DFT results

solid C8H12GeO8 (SMILES CC(=O)[O][Ge]([O]C(C)=O)([O]C(C)=O)[O]C(C)=O) (hypothetical molecular crystal isostructural with its silicon counterpart, space group P$\bar{4}$21c, 2 formula units per primitive cell) was studied in rev-vdW-DF2, where its ⟨Ge–O⟩ equals 1.806 Å, its nearest O–H distance between neighboring molecules equals 2.28 Å, its nearest O–C distance between neighboring molecules equals 3.29 Å and its nearest C–H distance between neighboring molecules equals 3.00 Å.